Crystal & Space group & System & Theory & Remark & Result & measured \\
\hline
Zr$_2$Fe$_3$Ga & P6$_3$/mmc & +1.6% biaxial strain parallel to (10$\bar{1}$0) & DFT (PBEsol) & - & computed band gap 0.00 eV & - \\
ordered CdS$_{0.25}$Se$_{0.25}$Te$_{0.5}$ & R3m & - & PET-OMAD-S (machine-learned potential) & without LO-TO splitting & highest zone-center phonon frequency 264 cm⁻¹ & - \\
Al$_3$As$_2$Bi & P3m1 & - & PET-MAD-S 1.6 (machine-learned potential) & - & volume 25.8 Å³ per atom & - \\
cubic Laves phase LaAl$_2$ & Fd$\bar{3}$m & - & WC & - & density of states within about 0.2 eV of the Fermi level 0.654 states/eV per atom & - \\
Ti2HfCN2 & I4/mmm & - & r2SCAN+D3(BJ) & - & computed band gap 0.00 eV & - \\
fluorite-type Al$_2$Cu & - & input cell with Fm-3m symmetry & SCAN & doubtful: it includes the strain energy of another functional's geometry & formation energy -0.26 eV per atom & Al2Cu (I4/mcm): formation enthalpy -9.75 kcal/mol, or -0.141 eV/atom (298 K) \\
ordered In$_{0.5}$Ga$_{0.5}$S & R3m & - & PBE+D3 & - & formation energy -0.63 eV per atom & - \\
Ir$_2$GaPb & P$\bar{6}$m2 & - & PET-OMAD-S (machine-learned potential) & without LO-TO splitting & highest zone-center phonon frequency 183 cm⁻¹ & - \\
Mo$_2$TiNbN$_4$ & Pmmm & - & DFT (PBEsol) & - & density of states within about 0.2 eV of the Fermi level 0.586 states/eV per atom & - \\
TiWO$_2$ & P$\bar{6}$ & - & PET-OMat-S (machine-learned potential) & - & lowest optical phonon at the zone centre (negative if imaginary) -154.2 cm⁻¹ & - \\
Zn3STe2 & Cm & +3% biaxial strain in the (010) plane & DFT (PBE) & - & computed smallest direct gap 0.338 eV & - \\
In$_2$Te$_5$ & I4/m & - & DFT-LDA & - & lowest optical phonon at the zone centre (negative if imaginary) 41.32 cm⁻¹ & - \\